DFT results

trigonal Br$_{2}$C$_{3}$Hf$_{4}$ (space group P$\bar{3}$m1), gap: HSE06, wavelength: 193, period: 100, width: 30, height: 150 by r2SCAN, with independent particles -> optical constant n of the film at a wavelength of 193 nm 2.21, imaginary part of the film's refractive index at 193 nm 1.37
monoclinic yttrium oxytungstate (space group P2/c), gap: HSE06, wavelength: 193, period: 100, width: 30, height: 150 by r2SCAN with the gap of HSE06, with independent particles -> optical constant n of the film at a wavelength of 193 nm 2.38, imaginary part of the film's refractive index at 193 nm 1.04
tetragonal Mg$_{19}$N$_{18}$Zn$_{8}$ (space group I4/mmm), gap: own, wavelength: 193, period: 100, width: 30, height: 150 by r2SCAN, with independent particles -> optical constant n of the film at a wavelength of 193 nm 1.65, imaginary part of the film's refractive index at 193 nm 1.30
orthorhombic La$_{3}$O$_{3}$Sb (space group Fmmm), gap: HSE06, wavelength: 193, period: 100, width: 30, height: 150 by r2SCAN with the gap of HSE06, with independent particles -> optical constant n of the film at a wavelength of 193 nm 1.97, imaginary part of the film's refractive index at 193 nm 1.25
ilmenite O$_{3}$SnTi, gap: HSE06, wavelength: 193, period: 100, width: 30, height: 150 by r2SCAN with the gap of HSE06, with independent particles -> optical constant n of the film at a wavelength of 193 nm 1.91, imaginary part of the film's refractive index at 193 nm 1.39
orthorhombic CrMoNi$_{2}$O$_{8}$ (space group Amm2), gap: G0W0, wavelength: 193, period: 100, width: 30, height: 150 by r2SCAN with the gap of VASP's G0W0@r2SCAN, with independent particles -> optical constant n of the film at a wavelength of 193 nm 2.19, imaginary part of the film's refractive index at 193 nm 1.17
monoclinic Na$_{3}$Se$_{4}$ (space group C2), gap: HSE06, wavelength: 193, period: 100, width: 30, height: 150 by r2SCAN with the gap of HSE06, with independent particles -> optical constant n of the film at a wavelength of 193 nm 1.89, imaginary part of the film's refractive index at 193 nm 1.12
Sn3O4 (space group P21/c), gap: HSE06, wavelength: 193, period: 100, width: 30, height: 150 by r2SCAN with the gap of HSE06, with independent particles -> optical constant n of the film at a wavelength of 193 nm 1.68, imaginary part of the film's refractive index at 193 nm 1.16
monoclinic B$_{32}$Mg$_{8}$Os$_{3}$Ru$_{5}$ (space group Pm), gap: HSE06, wavelength: 193, period: 100, width: 30, height: 150 by r2SCAN, with independent particles -> optical constant n of the film at a wavelength of 193 nm 2.01, imaginary part of the film's refractive index at 193 nm 1.87
Mg2Hg2Te3I2 (space group I-4m2), gap: G0W0, wavelength: 193, period: 100, width: 30, height: 150 by r2SCAN+rVV10 with the gap of G0W0@r2SCAN, with independent particles -> optical constant n of the film at a wavelength of 193 nm 2.30, imaginary part of the film's refractive index at 193 nm 1.61
monoclinic BiInSe$_{2}$ (space group C2), gap: HSE06, wavelength: 193, period: 100, width: 30, height: 150 by r2SCAN with the gap of HSE06, with independent particles -> optical constant n of the film at a wavelength of 193 nm 1.64, imaginary part of the film's refractive index at 193 nm 1.80
rhombohedral antimony(III) oxychloride (space group R$\bar{3}$), gap: G0W0, wavelength: 193, period: 100, width: 30, height: 150 by r2SCAN+rVV10 with the gap of G0W0@r2SCAN, with independent particles -> optical constant n of the film at a wavelength of 193 nm 2.72, imaginary part of the film's refractive index at 193 nm 0.87
tetragonal GaGeNbO$_{6}$ (space group I$\bar{4}$), gap: HSE06, wavelength: 193, period: 100, width: 30, height: 150 by r2SCAN with the gap of HSE06, with independent particles -> optical constant n of the film at a wavelength of 193 nm 2.24, imaginary part of the film's refractive index at 193 nm 1.11
orthorhombic BaFe$_{2}$S$_{3}$ (space group Pmc2$_{1}$), gap: HSE06, wavelength: 193, period: 100, width: 30, height: 150 by r2SCAN with the gap of HSE06, with independent particles -> optical constant n of the film at a wavelength of 193 nm 2.23, imaginary part of the film's refractive index at 193 nm 1.28
orthorhombic CaIn$_{2}$N$_{4}$Sn (space group Pmn2$_{1}$), gap: HSE06, wavelength: 193, period: 100, width: 30, height: 150 by r2SCAN with the gap of HSE06, with independent particles -> optical constant n of the film at a wavelength of 193 nm 2.27, imaginary part of the film's refractive index at 193 nm 1.18
chalcopyrite lithium aluminum ditelluride, gap: own, wavelength: 193, period: 100, width: 30, height: 150 by r2SCAN+rVV10, with independent particles -> optical constant n of the film at a wavelength of 193 nm 1.83, imaginary part of the film's refractive index at 193 nm 2.20